Relaxed structures from a DFT study of cyclo[C(CHO)CHCHCHCH] adsorbed on Rh(100)

They can include metastable forms and reference structures, such as a clean host or a free molecule. Learned potentials proposed many of the starting structures, and made any amorphous part.

A slab (C6H5ORh80), relaxed in rev-vdW-DF2 with the first 48 atoms held:
92
Lattice="10.7803 0 0 0 10.7803 0 0 0 22.5" pbc="T T F"
Rh 0 0 6
Rh 2.695 0 6
Rh 5.39 0 6
Rh 8.085 0 6
Rh 0 2.695 6
Rh 2.695 2.695 6
Rh 5.39 2.695 6
Rh 8.085 2.695 6
Rh 0 5.39 6
Rh 2.695 5.39 6
Rh 5.39 5.39 6
Rh 8.085 5.39 6
Rh 0 8.085 6
Rh 2.695 8.085 6
Rh 5.39 8.085 6
Rh 8.085 8.085 6
Rh 1.347 1.347 7.906
Rh 4.043 1.347 7.906
Rh 6.738 1.347 7.906
Rh 9.433 1.347 7.906
Rh 1.347 4.043 7.906
Rh 4.043 4.043 7.906
Rh 6.738 4.043 7.906
Rh 9.433 4.043 7.906
Rh 1.347 6.738 7.906
Rh 4.043 6.738 7.906
Rh 6.738 6.738 7.906
Rh 9.433 6.738 7.906
Rh 1.347 9.433 7.906
Rh 4.043 9.433 7.906
Rh 6.738 9.433 7.906
Rh 9.433 9.433 7.906
Rh 0 0 9.811
Rh 2.695 0 9.811
Rh 5.39 0 9.811
Rh 8.085 0 9.811
Rh 0 2.695 9.811
Rh 2.695 2.695 9.811
Rh 5.39 2.695 9.811
Rh 8.085 2.695 9.811
Rh 0 5.39 9.811
Rh 2.695 5.39 9.811
Rh 5.39 5.39 9.811
Rh 8.085 5.39 9.811
Rh 0 8.085 9.811
Rh 2.695 8.085 9.811
Rh 5.39 8.085 9.811
Rh 8.085 8.085 9.811
Rh 1.354 1.359 11.726
Rh 4.042 1.355 11.733
Rh 6.736 1.35 11.722
Rh 9.436 1.353 11.728
Rh 4.031 4.031 11.743
Rh 6.736 4.042 11.728
Rh 9.44 4.043 11.741
Rh 4.04 6.729 11.726
Rh 6.746 6.731 11.721
Rh 1.351 9.426 11.735
Rh 4.049 9.427 11.722
Rh 6.735 9.427 11.716
Rh 9.426 9.426 11.726
Rh 1.345 4.036 11.758
Rh 1.332 6.746 11.759
Rh 9.451 6.751 11.76
Rh 5.412 2.693 13.55
Rh 8.077 2.692 13.549
Rh 2.727 8.074 13.549
Rh 5.398 8.082 13.546
Rh 5.399 10.772 13.542
Rh 8.051 10.777 13.535
Rh 10.733 0.004 13.583
Rh 10.773 2.679 13.64
Rh 2.704 5.401 13.554
Rh 5.394 5.392 13.554
Rh 8.083 5.383 13.556
Rh 10.773 5.383 13.568
Rh 8.065 8.082 13.553
Rh 2.705 10.775 13.565
Rh 2.728 2.698 13.677
Rh 0.009 8.086 13.673
C 0.778 0.403 15.57
C 2.249 0.372 15.588
C 0.336 1.815 15.62
O 0.279 8.791 15.604
C 10.659 10.049 15.626
C 2.695 1.77 15.686
C 1.539 2.629 15.708
H 9.631 10.237 15.992
H 3.657 2.044 16.12
H 10.181 2.095 16.114
H 1.543 3.647 16.092
H 2.773 10.344 16.11

A slab (C6H5ORh80), relaxed in rev-vdW-DF2 with the first 48 atoms held:
92
Lattice="10.7803 0 0 0 10.7803 0 0 0 22.5" pbc="T T F"
Rh 0 0 6
Rh 2.695 0 6
Rh 5.39 0 6
Rh 8.085 0 6
Rh 0 2.695 6
Rh 2.695 2.695 6
Rh 5.39 2.695 6
Rh 8.085 2.695 6
Rh 0 5.39 6
Rh 2.695 5.39 6
Rh 5.39 5.39 6
Rh 8.085 5.39 6
Rh 0 8.085 6
Rh 2.695 8.085 6
Rh 5.39 8.085 6
Rh 8.085 8.085 6
Rh 1.347 1.347 7.906
Rh 4.043 1.347 7.906
Rh 6.738 1.347 7.906
Rh 9.433 1.347 7.906
Rh 1.347 4.043 7.906
Rh 4.043 4.043 7.906
Rh 6.738 4.043 7.906
Rh 9.433 4.043 7.906
Rh 1.347 6.738 7.906
Rh 4.043 6.738 7.906
Rh 6.738 6.738 7.906
Rh 9.433 6.738 7.906
Rh 1.347 9.433 7.906
Rh 4.043 9.433 7.906
Rh 6.738 9.433 7.906
Rh 9.433 9.433 7.906
Rh 0 0 9.811
Rh 2.695 0 9.811
Rh 5.39 0 9.811
Rh 8.085 0 9.811
Rh 0 2.695 9.811
Rh 2.695 2.695 9.811
Rh 5.39 2.695 9.811
Rh 8.085 2.695 9.811
Rh 0 5.39 9.811
Rh 2.695 5.39 9.811
Rh 5.39 5.39 9.811
Rh 8.085 5.39 9.811
Rh 0 8.085 9.811
Rh 2.695 8.085 9.811
Rh 5.39 8.085 9.811
Rh 8.085 8.085 9.811
Rh 1.35 1.346 11.717
Rh 6.734 1.344 11.725
Rh 9.428 1.337 11.721
Rh 4.045 1.351 11.721
Rh 1.354 4.042 11.727
Rh 6.726 4.039 11.729
Rh 9.421 4.03 11.714
Rh 1.348 6.736 11.749
Rh 4.046 6.736 11.738
Rh 6.747 6.74 11.743
Rh 9.429 6.743 11.725
Rh 1.351 9.422 11.741
Rh 4.035 9.422 11.741
Rh 6.748 9.429 11.738
Rh 4.021 4.066 11.756
Rh 9.442 9.42 11.752
Rh 0.004 0.036 13.545
Rh 2.698 0.028 13.549
Rh 8.08 2.679 13.545
Rh 10.777 2.68 13.537
Rh 10.745 5.346 13.546
Rh 5.403 8.089 13.544
Rh 5.393 0.003 13.555
Rh 8.081 0.013 13.553
Rh 2.69 2.686 13.554
Rh 5.389 2.691 13.555
Rh 2.687 5.348 13.639
Rh 5.389 5.382 13.553
Rh 8.092 5.376 13.602
Rh 8.076 8.072 13.648
Rh 2.753 8.15 13.617
Rh 0.02 8.133 13.667
O 2.393 6.853 15.297
C 10.236 5.709 15.549
C 8.757 5.796 15.594
C 10.736 7.093 15.584
C 1.31 7.589 15.556
C 8.384 7.22 15.651
C 9.602 8.005 15.66
H 10.764 4.915 16.089
H 1.508 8.525 16.101
H 9.662 9.021 16.051
H 8.182 5.051 16.156
H 7.469 7.548 16.15

A slab (C6H5ORh80), relaxed in rev-vdW-DF2 with the first 48 atoms held:
92
Lattice="10.7803 0 0 0 10.7803 0 0 0 22.5" pbc="T T F"
Rh 0 0 6
Rh 2.695 0 6
Rh 5.39 0 6
Rh 8.085 0 6
Rh 0 2.695 6
Rh 2.695 2.695 6
Rh 5.39 2.695 6
Rh 8.085 2.695 6
Rh 0 5.39 6
Rh 2.695 5.39 6
Rh 5.39 5.39 6
Rh 8.085 5.39 6
Rh 0 8.085 6
Rh 2.695 8.085 6
Rh 5.39 8.085 6
Rh 8.085 8.085 6
Rh 1.347 1.347 7.906
Rh 4.043 1.347 7.906
Rh 6.738 1.347 7.906
Rh 9.433 1.347 7.906
Rh 1.347 4.043 7.906
Rh 4.043 4.043 7.906
Rh 6.738 4.043 7.906
Rh 9.433 4.043 7.906
Rh 1.347 6.738 7.906
Rh 4.043 6.738 7.906
Rh 6.738 6.738 7.906
Rh 9.433 6.738 7.906
Rh 1.347 9.433 7.906
Rh 4.043 9.433 7.906
Rh 6.738 9.433 7.906
Rh 9.433 9.433 7.906
Rh 0 0 9.811
Rh 2.695 0 9.811
Rh 5.39 0 9.811
Rh 8.085 0 9.811
Rh 0 2.695 9.811
Rh 2.695 2.695 9.811
Rh 5.39 2.695 9.811
Rh 8.085 2.695 9.811
Rh 0 5.39 9.811
Rh 2.695 5.39 9.811
Rh 5.39 5.39 9.811
Rh 8.085 5.39 9.811
Rh 0 8.085 9.811
Rh 2.695 8.085 9.811
Rh 5.39 8.085 9.811
Rh 8.085 8.085 9.811
Rh 1.342 1.352 11.725
Rh 4.055 1.359 11.714
Rh 6.748 1.353 11.721
Rh 1.346 4.033 11.743
Rh 6.741 4.046 11.725
Rh 9.437 4.032 11.738
Rh 4.047 4.055 11.729
Rh 1.349 6.734 11.738
Rh 6.734 6.735 11.721
Rh 9.444 6.746 11.742
Rh 1.349 9.433 11.749
Rh 4.043 9.427 11.728
Rh 6.739 9.43 11.717
Rh 9.443 9.43 11.741
Rh 9.445 1.338 11.752
Rh 4.02 6.759 11.756
Rh 2.739 0.035 13.546
Rh 5.405 0.004 13.537
Rh 5.406 2.7 13.545
Rh 10.776 5.378 13.544
Rh 8.057 8.083 13.549
Rh 8.05 10.776 13.546
Rh 0.013 2.705 13.648
Rh 2.709 2.688 13.602
Rh 8.072 2.699 13.553
Rh 2.704 5.391 13.553
Rh 5.394 5.391 13.555
Rh 8.082 5.388 13.555
Rh 10.717 8.027 13.617
Rh 2.737 8.094 13.638
Rh 5.4 8.09 13.554
Rh 10.732 10.76 13.667
O 1.233 8.389 15.298
C 2.377 0.548 15.549
C 0.993 0.045 15.584
C 2.287 2.027 15.595
C 0.496 9.472 15.557
C 0.08 1.178 15.661
C 0.863 2.397 15.652
H 3.171 0.022 16.09
H 9.845 1.116 16.053
H 10.341 9.273 16.101
H 3.031 2.603 16.157
H 0.534 3.312 16.152

A slab (C6H5ORh80), relaxed in rev-vdW-DF2 with the first 48 atoms held:
92
Lattice="10.7803 0 0 0 10.7803 0 0 0 22.5" pbc="T T F"
Rh 0 0 6
Rh 2.695 0 6
Rh 5.39 0 6
Rh 8.085 0 6
Rh 0 2.695 6
Rh 2.695 2.695 6
Rh 5.39 2.695 6
Rh 8.085 2.695 6
Rh 0 5.39 6
Rh 2.695 5.39 6
Rh 5.39 5.39 6
Rh 8.085 5.39 6
Rh 0 8.085 6
Rh 2.695 8.085 6
Rh 5.39 8.085 6
Rh 8.085 8.085 6
Rh 1.347 1.347 7.906
Rh 4.043 1.347 7.906
Rh 6.738 1.347 7.906
Rh 9.433 1.347 7.906
Rh 1.347 4.043 7.906
Rh 4.043 4.043 7.906
Rh 6.738 4.043 7.906
Rh 9.433 4.043 7.906
Rh 1.347 6.738 7.906
Rh 4.043 6.738 7.906
Rh 6.738 6.738 7.906
Rh 9.433 6.738 7.906
Rh 1.347 9.433 7.906
Rh 4.043 9.433 7.906
Rh 6.738 9.433 7.906
Rh 9.433 9.433 7.906
Rh 0 0 9.811
Rh 2.695 0 9.811
Rh 5.39 0 9.811
Rh 8.085 0 9.811
Rh 0 2.695 9.811
Rh 2.695 2.695 9.811
Rh 5.39 2.695 9.811
Rh 8.085 2.695 9.811
Rh 0 5.39 9.811
Rh 2.695 5.39 9.811
Rh 5.39 5.39 9.811
Rh 8.085 5.39 9.811
Rh 0 8.085 9.811
Rh 2.695 8.085 9.811
Rh 5.39 8.085 9.811
Rh 8.085 8.085 9.811
Rh 1.357 1.35 11.743
Rh 6.738 1.346 11.749
Rh 9.437 1.346 11.738
Rh 4.039 1.353 11.725
Rh 1.357 4.04 11.737
Rh 6.741 4.032 11.741
Rh 9.425 4.032 11.742
Rh 1.344 6.735 11.725
Rh 4.038 6.728 11.721
Rh 6.74 6.736 11.717
Rh 9.435 6.741 11.721
Rh 1.336 9.429 11.729
Rh 4.032 9.421 11.715
Rh 6.744 9.432 11.728
Rh 4.052 4.031 11.752
Rh 9.412 9.456 11.755
Rh 0.013 2.7 13.544
Rh 5.394 5.427 13.545
Rh 8.088 5.419 13.549
Rh 2.69 8.07 13.545
Rh 5.387 8.071 13.537
Rh 5.356 10.738 13.546
Rh 2.687 2.683 13.645
Rh 8.143 2.76 13.618
Rh 0.003 5.393 13.555
Rh 2.691 5.404 13.553
Rh -0.001 8.081 13.555
Rh 8.081 8.075 13.554
Rh 8.078 10.735 13.638
Rh 0 10.772 13.553
Rh 2.704 10.769 13.604
Rh 5.411 2.745 13.667
O 7.796 1.453 15.297
C 4.848 0.326 15.548
C 3.37 0.426 15.593
C 5.361 1.707 15.584
C 6.718 2.195 15.559
C 3.009 1.854 15.65
C 4.235 2.627 15.661
H 6.922 3.128 16.105
H 4.304 3.642 16.053
H 5.368 10.309 16.091
H 2.1 2.189 16.155
H 2.789 10.469 16.159
